As2O2S (P21/c), (010) surface by r2SCAN+rVV10 => ionisation energy 6.15 eV